Formula; Space group; System; Theory; Result; observed
(010) W2GeSi3 surface; Amm2; 9.1 Å film; DFT (PBEsol); WF 4.4 eV; -
Al2O3; R3m; -; hybrid DFT (HSE06); "calculated width of the largest electronic gap close to E_F 5.754 eV; calculated HOMO-LUMO gap 5.754 eV"; Al2O3 (sapphire, R-3c): band gap = 9.0 eV (300 K)
3C-SiC; F-43m; B substituting for Si, 1 in 27; DFT (PBE); "lattice parameter a 4.368 Å; mean distance between the dopant and its 4 nearest neighbours 1.765 Å; relative change in volume per atom -1.224 %"; -
sinoite (Si2N2O); -; Sb substitutional on Si (Sb_{Si}), 1 in 12; DFT (PBE); "total magnetic moment per cell 1 Bohr magnetons; largest local spin magnetic moment μ_spin 0.212 Bohr magnetons"; -